Computed values

Ti₂Al (101̄0) in P6̄2m, 4.3-Å-thick slab by SG4 -> D(E) averaged from about 0.2 eV below to about 0.2 eV above EF 1.002 states/eV per atom
CaC6 in P63/mmc, neutral Ca vacancy, 42-atom cell, Ca-rich by r²SCAN (remark: doubtful) -> ΔEf 0.79 eV
Y₃Se₂ (101̄1) in R3̄c, 14.2-Å-thick slab by HSEsol -> calculated band gap 0.00 eV
BaRh4SO7 in R-3m, far pair by OFR2 (remark: doubtful: it includes the strain energy of another functional's geometry) -> pair interaction energy E_int (negative values indicate attraction) -0.050 eV
LiLuTe₂ in R3̄m by GGA-PBEsol -> calculated direct band gap 2.202 eV
IrNi in R-3m, (10-10) surface, 4.6 Å film by r²SCAN+rVV10 -> work function Φ 5.22 eV
Ta₂AlC MAX phase by GGA-PBEsol -> D(E) averaged from about 0.2 eV below to about 0.2 eV above EF 0.335 states/eV per atom
Tb₂BiO₂ in I4/mmm by HSE -> net spin moment 2.39 μB/atom
MnNi₅, (101̄0)-cut slab, ~7 Å slab cut parallel to {11-20} of the hexagonal parent structure, with Pt occupying the outermost Ni sites by BLYP -> work function Φ 5.04 eV
YSc₃Sb₄ in Cmmm, Zr_Sc (site 1 of 2), on 1 of 12 sublattice sites by r²SCAN -> substitution energy 0.64 eV
ZrIr₇ in Fm3̄m, neutral V_Ir (next to 12 Ir), 32-atom supercell, Ir-rich conditions by PET-OMAD-S (machine-learned potential) -> ΔEf 2.63 eV
Pb₂Sn₂SeTe₃ in R3m by PET-OMat-S (machine-learned potential) -> Voigt–Reuss–Hill shear modulus 11.04 GPa, aggregate Young's modulus Y (VRH) 29.32 GPa, single-crystal elastic constant C11 55.67 GPa, single-crystal elastic constant C12 20.97 GPa, single-crystal elastic constant C13 21.61 GPa, single-crystal elastic constant C33 29.56 GPa